1. GaAl4N5 in I-4, (100) surface, 13.9 Å film: rSCAN ionization potential (IP) 5.97 eV
2. GaSi₃Sn₄Bi₄ in Cm: DFT-HSE06 mean density of states in a window of roughly ±0.4 eV centred on E_F 0.392 states/eV per atom
3. AlCuFeTi in F4̄3m: TM (remark: doubtful: it includes the strain energy of another functional's geometry) ΔH_f -0.29 eV per atom
4. V₄TaS₈ in C2/m: DFT-r2SCAN net spin moment 0.54 μB per atom
5. AgPd₂Hf in P4/mmm, point defect Va_Ag (q = 0), periodic cell with 32 atoms: r2SCAN+D3(BJ)-ATM+SOC mean density of states in a window of roughly ±0.4 eV centred on E_F 0.343 states/eV per atom
6. Ge₂Sb₃O₁₀ in C2/m: DFT-r2SCAN (remark: doubtful: the average over energy may be far from the value at the Fermi level itself, and can even change the other way) mean density of states in a window of roughly ±0.4 eV centred on E_F 0.188 states/eV per atom
7. ordered Na₀.₅Li₂.₅TeF in I4/mmm: WC average electron effective mass 0.46 mₑ
8. Cu₆PdPt₅ in P2/m, point defect Co_Pt (next to 8 Cu and 4 Pt), 1 in every 10 substituted: DFT-r2SCAN (remark: doubtful: it includes the strain energy of another functional's geometry) substitution energy E_sub 0.71 eV